Compound	Symmetry	Case	Method	Remark	Result
orthorhombic Sn$_{3}$GeO$_{8}$	No. 47	Bi at the Sn position (Bi$_{\mathrm{Sn}}$) (site 3 of 3), sublattice concentration 1/6	DFT (PBE)	doubtful	total spin moment m$_{s}$ of the cell 0.352 Bohr magnetons; maximum local spin moment 0.054 Bohr magnetons
Na2InPb	P63/mmc	-	DFT (PBE)	-	mean atomic volume 31.5 Å3/atom
LiBiBr4	C2/m	sheet, 1 layer	HSE06@PBE	-	computed energy band gap 3.34 eV
tetragonal rutile VO$_{2}$ (100) surface	-	film thickness 4.5 Å	DFT (PBEsol)	-	DOS within ~0.2 eV of E$_{F}$ 0.396 states/eV per atom; spin polarization ratio near the Fermi energy 97.70 %; maximum local spin moment 0.764 Bohr magnetons